formula & system & functional & remark & relative enthalpy ΔH at 298 K (isolated reactants taken as zero) [kJ mol⁻¹] \\
\hline
reactant complex of the gas-phase ligand exchange Mo((CH3)3CN)2Cl2 + SiH3N(CH3)2 → Mo((CH3)3CN)2(N(CH3)2)Cl + SiH3Cl & spin singlet & r²SCAN-D4//ωB97X-D3(BJ) & not checked against measurements & -40.2 \\
the product complex of the gas-phase ligand exchange PtH(MeCp)(CH3)2 + AlH3 → PtH2(MeCp)(CH3) + AlH2(CH3) & singlet & ωB97M-V//ωB97X-D3(BJ) & not checked against measurements & -119.3 \\
product adduct of the vapor-phase abstraction step Pt(CH3)2(CO)2 + O → Pt(CH2)(CH3)(CO)2 + OH & spin triplet & PBE0-D3(BJ)//ωB97X-D3(BJ) & not checked against measurements & -62.3 \\
Ta(CH3)3Cl2···HCl precursor complex on the gas-phase protolysis pathway to Ta(CH3)2Cl3 + CH4 & spin singlet & PW6B95-D3(BJ)//ωB97X-D3(BJ) & not checked against measurements & -12.1 \\